Calculated properties

## V3Al on amorphous ZrO2
r²SCAN results
remark: a learned potential made the glass; this method failed a lab check: effective work function on HfO₂
effective work function: 3.849 eV

## crystalline MoNb on amorphous HfO2, with 4.5 O/nm² at the interface
r²SCAN results
remark: a learned potential made the glass; this method failed its lab check
effective work function: 4.093 eV